When CsSrUCl6 (space group #163) is calculated with r2SCAN+U, the calculated Eg^dir is 2.59 eV and the calculated band gap with SOC is 2.35 eV.

We ran r2SCAN meta-GGA on La2O2(CO3) (lanthanum dioxide carbonate) (space group #63) and found that its calculated Eg^dir is 4.31 eV.